Calculated properties

Compound	Symmetry	Functional	Result
cubic GaAl3N4	#215	r2SCAN	calculated density 4.027 g/cm^3; nearest-neighbor distance averaged over all atoms 1.899 angstrom; length of lattice vector a 4.401 angstrom; mean N-site bond distance (CN = 4) 1.906 angstrom
orthorhombic BaSr3SSe3	#47	r2SCAN	calculated density 4.405 g/cm^3; nearest-neighbor distance averaged over all atoms 3.130 angstrom; length of lattice vector a 4.468 angstrom; b-axis length 6.309 angstrom; lattice parameter c 8.949 angstrom; mean separation ⟨d⟩ between barium and its 6 closest neighbors 3.200 angstrom